Computed values

At the HSE level, CrAs2 [Pnn2] (at 5 GPa) shows a maximum local spin moment of 2.893 μB.
At the LDA+SOC level, tetragonal oxygen [P4₂/mnm, tetragonal] (at 8 GPa) shows a maximum local spin moment of 0.775 μB and a highest atom-resolved orbital moment mL in absolute value of 0.001 μB.